Computed values

amorphous In-Ga-Zn oxide (In:Ga:Zn = 2:2:1), O atom (bonded to 2 In and 1 Ga; 3.39 Å from the defect) at interstitial H (charge -1; as a hydroxyl; nearest metals Ga at 2.7 Å, Zn at 2.7 Å, In at 2.9 Å, In at 2.9 Å and In at 3.1 Å) | LAK on r²SCAN geometries (remark: such values missed their lab check; a learned potential made the glass; metals trap two of the electrons, and in HSE06 such forms are almost never as stable as charge +1) | NQCC C_Q for ¹⁷O: 5.55 MHz
Ta at the Σ9 (221)[1-10] symmetric tilt grain boundary in bcc Mo, taking the place of molybdenum atoms, 1.12 solute atoms per square nanometre | PBEsol + Landauer transport (remark: the same calculation in r2SCAN missed its lab check on pure metals' clean boundaries; may not be converged) | impurity-induced excess boundary resistance (resistance × area): -0.063 fΩ m² | area-specific resistance: 0.783 fΩ m² | mean electron reflection probability: 49.2 % | G/A (Landauer): 0.6289 ×10¹⁵ S/m²
single F-for-O substitution in an amorphous oxide with cation composition In:Ga:Zn = 3:2:1, in place of an O atom that was bonded to two Ga (1.85, 1.97 Å) and two In (2.25, 2.63 Å) | HISS (remark: a learned potential made the glass; not checked against measurements; one site in one model) | (+/-) CTL below the CBM: -0.38 eV
180° domain wall on (110) in polar orthorhombic (Pca21) Hf0.5Zr0.5O2, with the tetragonal pattern reversed and the polar layers in register, cations ordered in planes that alternate along c | HSE06 on r²SCAN+rVV10 geometries (remark: not checked against measurements) | calculated band-gap energy (of a single domain, on the supercell's k-mesh): 5.63 eV | calculated band-gap energy (with the walls, on the supercell's k-mesh): 5.66 eV | VBM energy measured from the VBM of a single domain: -0.02 eV | ΔE_CBM (vs. single domain): 0.00 eV
anion-substituted WZ AlN ([P] = 4.17% of anions), Al48P2N46 supercell, zero stress | LDA (remark: not checked against measurements) | unit-cell parameter a: 3.119 Å | c-axis lattice parameter: 4.989 Å
amorphous SiO2 with 4.1 OH per nm², B2H6 adsorbed, 1.45 nm² cell, gas at 10 Pa | transition-state theory on optB88-vdW//r²SCAN+rVV10 (remark: not checked against measurements; one patch of a glass that a learned potential made; the slab has a lower form) | base-10 logarithm of the equilibrium fractional coverage of the intact adsorbate at 250 °C, without reactions: -6.0
ZnInGaO4 (IGZO) (R3m, no. 160), interstitial Ag (Ag_i) | HSE06 + a hydrogenic model with r²SCAN's band mass (remark: a lower state may be missing; less sure for a partly filled d or f shell; the host's gap may be too narrow; this method missed its lab check) | (+/0) CTL above the VBM: 3.01 eV | (+/0) CTL below the CBM: 0.03 eV
H2 adsorbed on Ir(111) precovered with 2.9 PF3 per nm², 1.03 nm² cell | rev-vdW-DF2 (remark: this method missed its lab check on clean surfaces) | adsorption energy, with more negative values meaning stronger binding: -0.10 eV | adsorption energy relative to that on the clean surface (positive = destabilized): -0.06 eV